| Compound | System | Functional | Remark | Result |
|---|---|---|---|---|
| bare wurtzite ZnO(10$\bar{1}$0) surface | Ti atom (in C9H21O3Ti; bonded to 3 O, and to 2 O and Zn of the surface) of the adsorbed product of the step Ti(OiPr)4 → Ti(OiPr)3* + OiPr*, coverage 0.75 per nm² | PBEsol ΔSCF on r2SCAN+rVV10 geometries | its lab check passed, but had no case like this; its calibration, in a metal, may not carry over; the product may have lower forms; less sure, as electrons probably drifted into a level that the hole pulls down; less sure for a transition metal in a compound | E$_{B}$(Ti 2p3/2) (adsorbate-free surface E$_{vac}$ = 0, calibrated to one experimental line) 462.51 eV |
| pristine titanium (0001) substrate | surface Ti atom (bonded to 9 Ti, and to O and Ru of the adsorbate; 0.2 Å below the adsorbate-free surface's top heavy atom; one of 2 alike) beside reacted RuO4 (split into ORu (on Ti) and 3 × O (on Ti)), coverage 0.84 per nm² | RPBE ΔSCF on r2SCAN+rVV10 geometries | its lab check passed, but had no case like this; other products may be lower | Ti 2p3/2 binding energy (referenced to the Fermi level, calibrated to one measured line) 453.67 eV; E$_{B}$(Ti 2p3/2) − E$_{B}$(substrate Ti 2p3/2) -0.07 eV |
| clean C54 TiSi$_{2}$(001) surface | surface Ti atom (bonded to 7 Si, and to N of the adsorbate; 0.1 Å below the adsorbate-free surface's top heavy atom) beside intact adsorbed NH, coverage 0.64 per nm² | RPBE ΔSCF on r2SCAN+rVV10 geometries | its lab check passed, but had no case like this; the thin slab distorts; the surface is metastable, as it has a lower form; its calibration, in a metal, may not carry over | Ti 2p3/2 binding energy (referenced to the Fermi level, calibrated to one measured line) 453.76 eV |
| clean α-Al$_{2}$O$_{3}$(0001) surface | Ti atom (bonded to 4 I, and to 3 O of the surface) of intact adsorbed TiI4, coverage 0.73 per nm² | r2SCAN ΔSCF on r2SCAN+rVV10 geometries | its lab check passed, but had no case like this; partly dissociated, with a bond stretched by over 18%; its calibration, in a metal, may not carry over; at best metastable, as a reacted form is lower; less sure, as electrons probably drifted into a level that the hole pulls down; less sure for a transition metal in a compound | E$_{B}$(Ti 2p3/2) (adsorbate-free surface E$_{vac}$ = 0, calibrated to one experimental line) 462.44 eV |
| clean TiN(100) slab | surface Ti atom (bonded to 5 N, and to I of the adsorbate; 0.1 Å below the adsorbate-free surface's top heavy atom) beside intact adsorbed HI, coverage 0.86 per nm² | RPBE ΔSCF on r2SCAN+rVV10 geometries | its lab check passed, but had no case like this; its calibration, in a metal, may not carry over; at best metastable, as a reacted form is lower | Ti 2p3/2 binding energy (referenced to the Fermi level, calibrated to one measured line) 454.79 eV |
| amorphous InGaZnO$_{4}$ with 6.9 OH groups/nm² | Ti atom (in Cl2HOTi; bonded to O and 2 Cl, and to 2 O of the surface) of the adsorbed product of the step O-TiCl3* + H2O → O-TiCl2(OH)* + HCl (earlier: TiCl4 binds at O-H and loses Cl as HCl), coverage 0.86 per nm² | PBEsol ΔSCF on r2SCAN+rVV10 geometries | its lab check passed, but had no case like this; one small patch, and a learned potential made the glass; the surface is metastable, as it has a lower form; its calibration, in a metal, may not carry over; the product may have lower forms; less sure, as electrons probably drifted into a level that the hole pulls down; less sure for a transition metal in a compound | E$_{B}$(Ti 2p3/2) (adsorbate-free surface E$_{vac}$ = 0, calibrated to one experimental line) 462.27 eV |
| bare, unpassivated (101) surface of the anatase polymorph of TiO$_{2}$ | surface Ti atom (bonded to 5 O, and to Cl of the adsorbate; 0.8 Å below the adsorbate-free surface's top heavy atom; one of 2 alike) beside intact adsorbed SiH2Cl2, coverage 0.86 per nm² | HSE06 ΔSCF on r2SCAN+rVV10 geometries | its lab check passed, but had no case like this; its calibration, in a metal, may not carry over; at best metastable, as a reacted form is lower; less sure for a transition metal in a compound | E$_{B}$(Ti 2p3/2) (adsorbate-free surface E$_{vac}$ = 0, calibrated to one experimental line) 463.53 eV |
| clean MgO(100) slab | Ti atom (bonded to 4 O, and to O of the surface) of intact adsorbed Ti(OiPr)4, coverage 0.57 per nm² | HSE06 ΔSCF on r2SCAN+rVV10 geometries | its lab check passed, but had no case like this; its calibration, in a metal, may not carry over; less sure, as electrons probably drifted into a level that the hole pulls down; less sure for a transition metal in a compound | E$_{B}$(Ti 2p3/2) (adsorbate-free surface E$_{vac}$ = 0, calibrated to one experimental line) 462.05 eV |
| Si(100)-(2×1) with one OH and one H coadsorbed on each dimer in a non-alternating arrangement along the row | Ti atom (bonded to 4 O, and to O of the surface) of intact adsorbed Ti(OMe)4, coverage 0.85 per nm² | PBEsol ΔSCF on r2SCAN+rVV10 geometries | its lab check passed, but had no case like this; the surface is metastable, as it has a lower form; its calibration, in a metal, may not carry over; at best metastable, as a reacted form is lower; less sure, as electrons probably drifted into a level that the hole pulls down; less sure for a transition metal in a compound | E$_{B}$(Ti 2p3/2) (adsorbate-free surface E$_{vac}$ = 0, calibrated to one experimental line) 461.45 eV |
| TiN(001)/a-Al$_{2}$O$_{3}$/TiN(001) MIM structure with 5.2 added oxygen atoms per nm² | Ti atom (bonded to 5 N at 2.05 to 2.16 Å; 2.2 Å from the defect's centre; 4.3 Å into the electrode from the electrode's other outer plane) at an N vacancy (4.3 Å into the electrode from the electrode's outer plane) in a stack | r2SCAN ΔSCF | atoms' shifts narrowly missed their lab check; one small model of the interface; the stack has a lower, rebuilt form | Ti 2p3/2 BE (vs. E$_{F}$, calibrated to one measured line) 454.76 eV; Ti 2p BE shift vs. the mean BE inside the defect-free electrode -0.28 eV |
| pristine ruthenium (0001) substrate | Ti atom (bonded to 4 O) of intact adsorbed Ti(OiPr)4, coverage 0.63 per nm² | r2SCAN ΔSCF on r2SCAN+rVV10 geometries | its lab check passed, but had no case like this; its calibration, in a metal, may not carry over; less sure for a transition metal in a compound | Ti 2p3/2 binding energy (referenced to the Fermi level, calibrated to one measured line) 455.94 eV |
| TiN(001)/m-HfO$_{2}$(010)/TiN(001) stack with 7.5 extra O atoms per nm² | Ti atom (bonded to 1 O at 1.81 Å and 5 N at 2.04 to 2.21 Å; 2.7 Å from the defect's centre; in the electrode's outer plane) at H on O's site (2.0 Å into the monoclinic HfO2(010) from the electrode's outer plane) in a stack | PBEsol ΔSCF on r2SCAN geometries | atoms' shifts narrowly missed their lab check; one small model of the interface; includes a wider rearrangement of the stack; atoms move off their sites | Ti 2p3/2 BE (vs. E$_{F}$, calibrated to one measured line) 456.13 eV; Ti 2p BE shift vs. the mean BE inside the defect-free electrode 0.56 eV; initial-state contribution to the Ti 2p core-level shift relative to the mean line position inside the electrode without the defect 0.24 eV; core-hole relaxation part of the Ti 2p chemical shift with respect to the average line inside the electrode in the pristine structure 0.32 eV |
| amorphous Ta$_{2}$O$_{5}$ with 4.7 OH groups/nm² | Ti atom (in C9H21O3Ti; bonded to 3 O, and to 3 O of the surface) of the adsorbed product of the step O-H* + Ti(OiPr)4 → O-Ti(OiPr)3* + iPrOH, coverage 0.79 per nm² | PBEsol ΔSCF on r2SCAN+rVV10 geometries | its lab check passed, but had no case like this; one small patch, and a learned potential made the glass; the surface is metastable, as it has a lower form; its calibration, in a metal, may not carry over; the product may have lower forms; less sure for a transition metal in a compound | E$_{B}$(Ti 2p3/2) (adsorbate-free surface E$_{vac}$ = 0, calibrated to one experimental line) 461.99 eV |
| TiN(001)/a-ZrO$_{2}$/TiN(001) MIM structure with 5.2 added oxygen atoms per nm² | Ti atom (bonded to 5 N at 2.03 to 2.16 Å and 1 O at 2.19 Å; bonded to the added O; 2.1 Å into the electrode from the electrode's outer plane) at O on N's site (4.3 Å into the electrode from the electrode's outer plane) in a stack | LAK ΔSCF on r2SCAN geometries | atoms' shifts narrowly missed their lab check; one small model of the interface | Ti 2p3/2 BE (vs. E$_{F}$, calibrated to one measured line) 455.32 eV; Ti 2p BE shift vs. the mean BE inside the defect-free electrode 0.35 eV |
| hydroxylated hexagonal La2O3(0001), with 10.0 OH per nm² | Ti atom (in C4H13N2OTi; bonded to O and 2 N, and to 2 O of the surface) of the adsorbed product of the step O-Ti(NMe2)3* + H2O → O-Ti(NMe2)2(OH)* + HNMe2 (earlier: Ti(NMe2)4 binds at O-H and loses NMe2 as HNMe2), coverage 0.83 per nm² | r2SCAN ΔSCF on r2SCAN+rVV10 geometries | its lab check passed, but had no case like this; one of several forms of this termination; the surface is metastable, as it has a lower form; its calibration, in a metal, may not carry over; the product may have lower forms; a little less sure, as it converged slowly; less sure for a transition metal in a compound | E$_{B}$(Ti 2p3/2) (adsorbate-free surface E$_{vac}$ = 0, calibrated to one experimental line) 459.90 eV |